Calculated properties

C-site Li in 3C-CSi [No. 216] (q = +3, Li relaxed into a vacancy–Li_i-like complex, phonon–electron scattering omitted, n_def = 1 × 10^20 cm^-3) was studied in r²SCAN + T-matrix and Boltzmann transport (remark: this method missed its lab check on dopants that give free carriers; the defect's scattering is probably a little low), where its mean phonon-defect scattering rate τ⁻¹ at 2 THz from the force-constant perturbation VK alone equals 0.44 ns⁻¹, its mean phonon-defect scattering rate τ⁻¹ at 3 THz from the force-constant perturbation VK alone equals 3.2 ns⁻¹, its mean phonon-defect scattering rate τ⁻¹ at 4 THz from the force-constant perturbation VK alone equals 20 ns⁻¹, its mean phonon-defect scattering rate τ⁻¹ at 6 THz from the force-constant perturbation VK alone equals 330 ns⁻¹, its mean phonon-defect scattering rate τ⁻¹ at 8 THz from the force-constant perturbation VK alone equals 140 ns⁻¹ and its mean phonon-defect scattering rate τ⁻¹ at 12 THz from the force-constant perturbation VK alone equals 130 ns⁻¹.